First-principles data

| formula | symmetry | case | method | remark | result |
|---|---|---|---|---|---|
| MgSc2Ga2 | P4/mbm | (100) surface, 10.9 Å film | PBEsol | - | mean distance to the nearest neighbour 2.725 Å; distance between the film's outermost nuclei 9.541 Å; shortest distance between two atoms 2.538 Å |
| P-gold(I) bromide | - | nanosheet, 3-layer slab | PBE+D3(BJ) | doubtful | mean distance to the nearest neighbour 2.488 Å; height between the outermost atoms 16.46 Å |
| L12 LaPd3 | Pm-3m | (111) surface, 7.2 Å film | PBEsol | - | mean distance to the nearest neighbour 2.865 Å; distance between the film's outermost nuclei 5.105 Å; shortest distance between two atoms 2.844 Å |
| sphalerite-type cadmium selenide (110) | - | 8.6 Å thick film | PBEsol | - | mean distance to the nearest neighbour 2.582 Å; distance between the film's outermost nuclei 6.878 Å; shortest distance between two atoms 2.575 Å |
| BaPb₃ (0001) | R3̄m | 5.7 Å thick film | PBEsol | - | mean distance to the nearest neighbour 3.305 Å; distance between the film's outermost nuclei 3.527 Å; shortest distance between two atoms 3.181 Å |
| AuIn₄ (110) | Ccce | 8.5 Å thick film | r2SCAN | - | mean distance to the nearest neighbour 2.833 Å; distance between the film's outermost nuclei 6.984 Å; shortest distance between two atoms 2.789 Å |
| In₂AsSb (112̄0) | P3m1 | 4.5 Å thick film | PBE | - | mean distance to the nearest neighbour 2.677 Å; distance between the film's outermost nuclei 3.115 Å; shortest distance between two atoms 2.627 Å |
| alpha-quartz SiO2 | P3121 | (0001) surface, 12.7 Å film | PBEsol | - | mean distance to the nearest neighbour 1.601 Å; distance between the film's outermost nuclei 11.82 Å; shortest distance between two atoms 1.520 Å |
| In₂GaAs₃ (100) | I4̄m2 | 8.4 Å thick film | PBEsol | - | mean distance to the nearest neighbour 2.542 Å; distance between the film's outermost nuclei 6.926 Å; shortest distance between two atoms 2.446 Å |
| Sn₃SeTe₂ (112̄0) | P3̄m1 | 4.5 Å thick film | PBE | - | mean distance to the nearest neighbour 2.875 Å; distance between the film's outermost nuclei 2.183 Å; shortest distance between two atoms 2.772 Å |
| Pd₂Ni₃ (100) | C2/m | 11.2 Å thick film | PBE | - | mean distance to the nearest neighbour 2.526 Å; distance between the film's outermost nuclei 10.14 Å; shortest distance between two atoms 2.491 Å |
| BiCuSeO (100) | P4/nmm | 7.7 Å thick film | LDA | - | mean distance to the nearest neighbour 2.248 Å; distance between the film's outermost nuclei 5.902 Å; shortest distance between two atoms 2.094 Å |
| ScCoSi (010) | Pnma | 8.0 Å thick film | PBE | - | mean distance to the nearest neighbour 2.374 Å; distance between the film's outermost nuclei 6.138 Å; shortest distance between two atoms 2.234 Å |
| YSc₂N₃ (001) | Immm | 4.9 Å thick film | PBEsol | - | mean distance to the nearest neighbour 2.259 Å; distance between the film's outermost nuclei 3.244 Å; shortest distance between two atoms 2.224 Å |
| PtPdSi₂ (010) | P2₁/m | 3.6 Å thick film | PBE | - | mean distance to the nearest neighbour 2.424 Å; distance between the film's outermost nuclei 2.579 Å; shortest distance between two atoms 2.414 Å |
| Zr₃WRu₂Si₃ (010) | Amm2 | 5.9 Å thick film | PBEsol | - | mean distance to the nearest neighbour 2.545 Å; distance between the film's outermost nuclei 4.482 Å; shortest distance between two atoms 2.391 Å |
| CuTe2Br | P21/c | (010) surface, 7.2 Å film | PBE | - | mean distance to the nearest neighbour 2.511 Å; distance between the film's outermost nuclei 6.580 Å; shortest distance between two atoms 2.382 Å |
| VCoSi (010) | Pnma | 8.8 Å thick film | PBEsol | - | mean distance to the nearest neighbour 2.275 Å; distance between the film's outermost nuclei 7.477 Å; shortest distance between two atoms 2.176 Å |
| LaCI | C2/m | nanosheet, 1-layer slab | PBE+D3(BJ) | - | mean distance to the nearest neighbour 2.360 Å; height between the outermost atoms 7.368 Å; lattice constant a 4.128 Å; lattice constant b 7.558 Å |
| HfZrSe₄ | P2₁/m | nanosheet, 2-layer slab | PBE+D3(BJ) | - | mean distance to the nearest neighbour 2.674 Å; height between the outermost atoms 9.262 Å; mean spacing of the layers 6.074 Å |
| K₄NaCl₅ (100) | C2/m | 19.1 Å thick film | PBE | - | mean distance to the nearest neighbour 2.994 Å; distance between the film's outermost nuclei 18.86 Å; shortest distance between two atoms 2.862 Å |
| ScCoTe | F-43m | (110) surface, 4.3 Å film | PBE | - | mean distance to the nearest neighbour 2.366 Å; distance between the film's outermost nuclei 2.466 Å; shortest distance between two atoms 2.255 Å |
| cubic zinc telluride (110) | - | 10.9 Å thick film | PBE | - | mean distance to the nearest neighbour 2.635 Å; distance between the film's outermost nuclei 9.098 Å; shortest distance between two atoms 2.611 Å |
| Mo₄STe₇ | Pm | nanosheet, 1-layer slab | PBE+D3(BJ) | - | mean distance to the nearest neighbour 2.665 Å; height between the outermost atoms 10.49 Å; lattice constant a 3.395 Å; lattice constant b 6.209 Å |